With r²SCAN+rVV10, we obtain for K2AgSbS4 (space group Pnn2, #34) a pressure derivative of the band gap of 9.2 meV/GPa, a calculated bandgap volume deformation potential αV of -0.24 eV, a calculated change in the smallest direct energy gap per unit volumetric strain of -0.16 eV and a bulk modulus (K) of 25.6 GPa.

Calculations on MgZn2Ti3O8 (space group C2/m, #12) with r²SCAN+U yield a C46 of 12.1 GPa.

Calculations on Cs2Ag2HgCl6 (space group R-3m, #166) with r²SCAN+rVV10 yield an energy separation between the two highest valence bands of 0.00 eV.

With r²SCAN with spin–orbit coupling, we obtain for Cs6US6 (space group R-3, #148) a r2SCAN+SOC band gap of 1.07 eV.

Calculations on YCo2CP (space group Cmcm) with r²SCAN yield an average volume of yttrium atoms by Bader partitioning of 12.9 Å³, an average volume of cobalt atoms by Bader partitioning of 10.9 Å³, an average volume of carbon atoms by Bader partitioning of 11.9 Å³ and an average volume of phosphorus atoms by Bader partitioning of 16.0 Å³.

With r²SCAN, we obtain for Ti3Cu4 (space group I4/mmm) a maximum ρλ over the transport axes of 60.9 ×10⁻¹⁶ Ω m².

With r²SCAN, we obtain for ZrTaNb (space group I4mm, #107) an unscreened Drude plasma energy of 5.44 eV, a lowest of the three principal unscreened plasma energies of 4.38 eV, a lowest plasmon energy of 12.86 eV, a plasmonic quality factor −ε1/ε2 at 633 nm of 0.43, a solar-weighted absorptance of an optically thick sample of 34 % and a light transmittance τv of a 10 nm layer of 27 %.

With r²SCAN, we obtain for Ta2Fe3Al (space group P63/mmc, #194) a hyperbolic window width of 0.00 eV and a mean imaginary dielectric constant ε₂ due to interband transitions at wavelengths of 800 to 2500 nm of 54.

Calculations on Ba2Fe2OSe2F2 (space group I4/mmm, #139) with HSE yield a calculated direct band gap of 3.17 eV.

Calculations on LaZrBi3 (space group Pbcm, #57) with r²SCAN+rVV10 yield a density of electronic states at εF of 0.41 per eV per atom.

Calculations on PtZnAl2 (space group Cmcm, #63) with r²SCAN yield a formation enthalpy of -0.60 eV per atom.

Calculations on NdBr2Cl (space group Cmcm, #63) with r²SCAN+rVV10 (remark: 4f levels left out) yield an energy above the convex hull of 14 meV atom⁻¹ and a volumetric mass density of 4.91 g cm⁻³.

With r²SCAN, we obtain for Mg2InNbO6 (space group R3, #146) an electron effective mass in the ab plane of 1.5 m₀ and an electron effective mass along [001] of 1.5 m₀.

With r²SCAN, we obtain for Sr2Pd4GaGe3 (space group P-4m2, #115) a mean Bader charge on strontium atoms of 1.41 e, a mean Bader charge on palladium atoms of -0.73 e, a mean Bader charge on gallium atoms of 0.26 e and a mean Bader charge on germanium atoms of -0.05 e.

Calculations on TiPdP (space group Pnma) with r²SCAN (remark: metallic, and in good metals electrons carry most of the heat) yield a bulk/shear modulus ratio of 2.52, a longitudinal wave velocity of 6.05 km/s, a S-wave velocity VS of 3.08 km/s, a mean acoustic wave velocity of 3.45 km/s, a Debye temperature of 423 K and a κ_min of 1.1 W/mK.

With r²SCAN, we obtain for Fe3CoRh12 (space group P4/mmm, #123) a maximum ρλ over the transport axes of 13.6 ×10⁻¹⁶ Ω m² and a spin polarisation of the current of 8 %.

With r²SCAN, we obtain for Pd7AgGe2 (space group I4/mmm) a mean imaginary dielectric constant ε₂ due to interband transitions at wavelengths of 800 to 2500 nm of 39.

With r²SCAN, we obtain for Pd6Ag5Au (space group C2/m, #12) a real dielectric function ε1(633 nm) of -6.5 and an imaginary part of the relative permittivity at 633 nm of 16.

Calculations on LaGaF6 (space group R-3m, #166) with r²SCAN yield a cell volume per atom of 12.1 Å³/atom.

With r²SCAN shifted to the HSE06 gap, we obtain for La2B4O9 (space group P-1) a refractive index at 589 nm for light polarized at 47° to b of 1.79, a refractive index at 589 nm in a direction 27° from the a axis of 1.82 and a refractive index at 38° from [001] at a wavelength of 589 nm of 1.83.

Calculations on CrNiRuAl (space group F-43m) with r²SCAN yield a chromium 3d density of states at the Fermi energy per eV per chromium atom of 0.90, a nickel 3d density of states at the Fermi energy per eV per nickel atom of 0.089, a ruthenium 4d density of states at the Fermi energy per eV per ruthenium atom of 0.66 and an aluminum 3p density of states at the Fermi energy per eV per aluminum atom of 0.11.

With r²SCAN+rVV10, we obtain for Y8BiSb5 (space group I-4, #82) a cell volume per atom of 28.0 Å³/atom.

Calculations on Ba2In3Ge (space group Pmm2, #25) with r²SCAN yield a NN In–Ge separation of 2.68 angstrom, an In–In nearest-neighbor distance of 2.77 angstrom, a NN Ba–In separation of 3.69 angstrom and a NN Ba–Ge separation of 3.72 angstrom.

Calculations on KCaYBr6 (space group P-31c, #163) with r²SCAN+rVV10 yield an energy above the convex hull of 10 meV atom⁻¹, a cohesive energy (E_coh) of 3.99 eV per atom and a volumetric mass density of 3.38 g cm⁻³.

Calculations on Ba2RhAuGe (space group P4/nmm, #129) with r²SCAN yield a formation enthalpy of -0.71 eV per atom.

Calculations on Li2Fe2NpO6 (space group C2/m, #12) with r²SCAN+U yield a 3d-projected electron count per Fe site in the occupied bands of 6.1, an occupied Fe 3d band centre relative to the VBM of -3.62 eV, a 6d-projected electron count per Np site in the occupied bands of 1.7, an occupied Np 6d band centre relative to the VBM of -5.11 eV, a 5f-projected electron count per Np site in the occupied bands of 3.6 and an occupied Np 5f band centre relative to the VBM of -2.77 eV.

With r²SCAN, we obtain for Pd8Ga2Al (space group Immm, #71) an average volume of palladium atoms by Bader partitioning of 16.8 Å³, an average volume of gallium atoms by Bader partitioning of 11.3 Å³ and an average volume of aluminum atoms by Bader partitioning of 6.8 Å³.

Calculations on Ti(SO3)2 (space group P21/c, #14) with HSE yield a calculated direct band gap of 3.25 eV and a calculated E_gap with SO coupling of 3.23 eV.

With r²SCAN, we obtain for LaAs3 (space group C2/m, #12) a C46 of -6.9 GPa.

With r²SCAN, we obtain for K2Li2ZrO4 (space group C2/m, #12) an absolute value of eQV_zz/h at the lithium nucleus of 0.087 MHz, a Li NQR frequency ν_NQR (highest line) of 0.049 MHz, an EFG Vzz (Zr) of 10.6 ×10²¹ V/m², an asymmetry parameter of the electric field gradient at Zr of 0.50, an absolute value of eQV_zz/h at the zirconium nucleus of 45.2 MHz and a Zr NQR frequency ν_NQR (highest line) of 13.0 MHz.

Calculations on TiRuAs (space group Ima2, #46) with r²SCAN yield a magnetization M of 0.10 μB per atom.

With r²SCAN, we obtain for Li2BaU2S7 (space group I4/mmm, #139) a U spin moment magnitude (with SOC) of 1.07 μB.